Calculated properties

silicon, Ga-vacancy complex (GaSi–VSi), charge 0, spin 1/2, about Cs symmetry, nucleus: Ga with 3 Si at 2.37 to 2.38 Å, part of the defect, 4.06 Å from the atom with the most spin
functional: r²SCAN on HSE06 geometries
Voronoi atomic spin population ρ: 0.002 electrons